Task: estimate the HSE06 on r²SCAN+rVV10 geometries result for Pca2₁ HfO<sub>2</sub> with 12.5% Al on cation sites and compensating vacancies on 3.12% of O sites, dopants filling adjacent cation planes perpendicular to the b axis in turn (unstrained Hf<sub>28</sub>Al<sub>4</sub>O<sub>62</sub> supercell) (remark: not checked against measurements).
Answer: calculated band gap E<sub>g</sub> (counting any defect levels) 5.63 eV

Q: What does DFT (LDA) give for rutile-phase TiO<sub>2</sub> containing 1 Sc in place of Ti and 1 F in place of O per 16 formula units (lowest-energy configuration in the search, zero-stress geometry, symmetry Cm) (remark: not checked against measurements)?
A: The calculated band gap E<sub>g</sub> is 1.92 eV.

Q: What does HSE06 on r²SCAN+rVV10 geometries give for polar orthorhombic (Pca21) Hf0.5Zr0.5O2 with Bi on 18.8% of the cation sites and compensating vacancies on 4.69% of the O sites (stress-free, one quasi-random Hf13Zr13Bi6O61 cell, uniform polarization reversal with oxygen crossing the cation planes, through Pbcm)?
A: The calculated band gap E<sub>g</sub> (at the transition state) is 3.20 eV.

Q: What does HSE06 on r²SCAN+rVV10 geometries give for vacancy-compensated Al-doped Pca2₁ Hf<sub>0.5</sub>Zr<sub>0.5</sub>O<sub>2</sub>, Al on 6.25% of cation sites and vacancies on 1.56% of O sites (in-plane lattice fixed to the polar phase's (111) plane at -2% biaxial strain, most stable orientation of this phase, one Hf<sub>15</sub>Zr<sub>15</sub>Al<sub>2</sub>O<sub>63</sub> special quasirandom structure) (remark: not checked against measurements; the best-oriented polar phase is strongly distorted)?
A: The calculated band gap E<sub>g</sub> (counting any defect levels) is 5.27 eV.

Q: What does hybrid DFT (HSE06) give for Lu/Ta co-substituted Pca2₁ HfO<sub>2</sub> (Lu on 12.5% of cation sites, Ta on 12.5% of cation sites) (zero stress, one Hf<sub>24</sub>Lu<sub>4</sub>Ta<sub>4</sub>O<sub>64</sub> special quasirandom structure (SQS)) (remark: not checked against measurements)?
A: The calculated band gap E<sub>g</sub> (counting any defect levels) is 5.28 eV.

Q: What does hybrid DFT (HSE06) give for polar orthorhombic (Pca21) ZrO2 with Se on 1.56% of the anion sites (unstrained Zr<sub>32</sub>O<sub>63</sub>Se supercell) (remark: not checked against measurements)?
A: The calculated band gap E<sub>g</sub> (counting any defect levels) is 4.11 eV.

Task: estimate the HSE06 on r²SCAN+rVV10 geometries result for zinc blende GaN doped with 16.7% Sc on the cation sites (zero stress, one Ga<sub>40</sub>Sc<sub>8</sub>N<sub>48</sub> special quasirandom structure (SQS)) (remark: this method missed its lab check).
Answer: calculated band gap E<sub>g</sub> (counting any defect levels) 3.48 eV

Task: estimate the DFT-PBEsol result for Ca/Sn co-substituted wurtzite GaN with cation-site fractions of 16.7% Ca and 16.7% Sn (zero stress, one Ga<sub>32</sub>Ca<sub>8</sub>Sn<sub>8</sub>N<sub>48</sub> special quasirandom structure (SQS)) (remark: the same calculation in HSE06 missed its lab check).
Answer: calculated band gap E<sub>g</sub> (counting any defect levels) 0.44 eV

Task: estimate the HSE06 on r²SCAN+rVV10 geometries result for vacancy-compensated Y-doped Pca2₁ HfO<sub>2</sub>, Y on 6.25% of cation sites and vacancies on 1.56% of O sites ((001) growth plane, -1% biaxial strain, disorder represented by a single quasi-random Hf<sub>30</sub>Y<sub>2</sub>O<sub>63</sub> supercell) (remark: not checked against measurements).
Answer: calculated band gap E<sub>g</sub> (counting any defect levels) 4.94 eV

Q: What does HSE06 on r²SCAN+rVV10 geometries give for the anatase polymorph of TiO<sub>2</sub> with 4 In and 4 Sb incorporated substitutionally at Ti sites for every 8 formula units (space group I-4m2, lowest-energy configuration sampled, fully relaxed at zero pressure) (remark: not checked against measurements)?
A: The calculated band gap E<sub>g</sub> is 2.98 eV.

Q: What does r²SCAN+rVV10 give for layered hexagonal phase of Al<sub>0.67</sub>Sc<sub>0.33</sub>N with an yttrium cation fraction of 8.33%, constrained to stay flat (wz (0001) in-plane lattice, ε<sub>∥</sub> = +2%, 1 SQS, Al<sub>28</sub>Sc<sub>16</sub>Y<sub>4</sub>N<sub>48</sub>) (remark: the same calculation in HSE06 missed its lab check)?
A: The calculated band gap E<sub>g</sub> (counting any defect levels) is 1.47 eV.

Q: What does hybrid DFT (HSE06) give for polar orthorhombic (Pca21) ZrO2 with Gd on 12.5% of the cation sites and Ta on 12.5% of the cation sites (stress-free, one quasi-random Zr24Gd4Ta4O64 cell) (remark: not checked against measurements; 4f levels left out)?
A: The calculated band gap E<sub>g</sub> (counting any defect levels) is 5.25 eV.